Simulation summary

Calculations on CdHgS2 (P-4m2) (at 4 GPa) with Stillinger-Weber (force field) yield an atomic volume of 23.6 Å^3/atom.